Computed values

1. Ca-doped tetragonal (P42/nmc) Hf<sub>0.5</sub>Zr<sub>0.5</sub>O<sub>2</sub> with Ca on 6.25% of cation sites and compensating vacancies on 3.12% of O sites, 0% biaxial strain relative to the polar phase's (001) plane, lowest-energy orientation for this phase, one Hf<sub>15</sub>Zr<sub>15</sub>Ca<sub>2</sub>O<sub>62</sub> SQS cell: r2SCAN+rVV10 (remark: the tetragonal cell is distorted, and is tetragonal only on average) effective coordination number of Ca 6.6, mean bond length of Ca 2.364 Å, effective coordination number of Hf 6.5, mean bond length of Hf 2.124 Å, effective coordination number of Zr 6.7, mean bond length of Zr 2.155 Å
2. hydrolytic cleavage in water of the silicon–fluorine bond on a halogen-etched silicon surface modeled as a Si(SiH<sub>3</sub>)<sub>3</sub>–F cluster, associative mechanism, in pure water, 6 extra water molecules treated explicitly: ωB97M-V/SMD//B3LYP-D4 (remark: this method missed its lab check) Gibbs energy of the reactant complex relative to the separated reactants (25 °C) 18.4 kJ/mol, Gibbs energy of the intermediate relative to the separated reactants (adduct, 25 °C) 23.3 kJ/mol, Gibbs energy of the second transition state relative to the separated reactants (Si-F breaks and H transfer, 25 °C) 62.3 kJ/mol, Gibbs energy of the product complex relative to the separated reactants (25 °C) 26.7 kJ/mol
3. Mo(110) with half a monolayer of O adsorbed at three-fold hollows in a (2×1) pattern, C atom (in C8H8O2Ru; bonded to 2 H and 2 C; one of 2 alike) of reacted tricarbonyl(1,3-cyclohexadiene)ruthenium (split into C8H8O2Ru (on Mo and O) and CO (on Mo)), adsorbed at an areal density of 0.89/nm²: r2SCAN ΔSCF on r2SCAN+rVV10 geometries (remark: its lab check passed, but had no case like this; other products may be lower) core-level C 1s binding energy (from the Fermi level, calibrated to one measured line) 284.33 eV
4. AlMe2Cl adsorbed on bare amorphous HfO2, undissociated, 0.84 molecules/nm²: rev-vdW-DF2//r2SCAN+rVV10 (remark: not checked against measurements; one small patch, and a learned potential made the glass) adsorption energy (against half a free [AlMe2Cl]2 molecule) -2.25 eV